| compound | space group | case | theory | result |
|---|---|---|---|---|
| Mg2Ni10As3P | C2 | +3% biaxial strain in the (010) plane | HSE06 | calculated bandgap energy 0.00 eV |
| ordered PbS0.25Se0.75 | Cmmm | - | PET-OMAD-S (machine-learned potential) | compression modulus 49 GPa |
| Na4K2I5Cl | C2/m | - | HSE06 | volumetric mass density 3.249 g/cm³; average nearest-neighbor distance ⟨d_NN⟩ 3.173 angstrom; a 8.061 angstrom; unit-cell parameter b 14.05 angstrom; lattice constant c 8.047 angstrom; lattice angle β of the conventional cell 109.6 deg |
| Au3Ga2 | P-3m1 | - | r2SCAN-L | density of states within about 0.2 eV of the Fermi energy 0.309 states/eV per atom |